First-principles data

We ran DFT-PBE on In3Al2BN6 [P31m, trigonal] ([0001] axis strained uniaxially by -0.5%) (remark: doubtful) and found that its total (electronic + ionic) dielectric constant is 14. We ran PET-OMat-S (machine-learned potential) on Mg5Al [P2/m, monoclinic] and found that its E_f is 0.0 eV atom⁻¹. We ran DFT-PBEsol on YAu2Cd [Fm-3m, cubic] (at the lattice parameters of YAu2In) (remark: without LO-TO splitting) and found that its highest-frequency Γ mode without LO–TO splitting is 155 cm⁻¹. When rhombohedral barium titanium oxide ((0001)-plane biaxial strain: -1.5%) is calculated with rigid-ion Morse (force field) (remark: doubtful), the E_strain is 7.125 meV/atom and the average in-plane stress (tensile positive) is -6.093 GPa. We ran AM05 on CoPtAgAl [F-43m, cubic] (at the lattice parameters of RuPtAgAl) and found that its magnetization M is 0.2 μB per atom. When Ni4GeSi [P-6m2, hexagonal] (at a pressure of 2.5 GPa) is calculated with DFT-PBE, the DOS within ~0.2 eV of EF is 0.574 states/eV per atom. We ran SevenNet-l3i5+D3(BJ) (machine-learned potential) on KBiO2 [P4mm] (remark: doubtful: it relaxed to a cell whose proportions differ from the given one's by over 8%) and found that its E_f is -1.2 eV atom⁻¹. When RuCuAl4 [P4/nmm, tetragonal] ((001)-plane biaxial strain: -2%) is calculated with DFT-PBE, the DOS within ~0.4 eV of EF is 0.431 states/eV per atom and the average in-plane stress (tensile positive) is -2.392 GPa.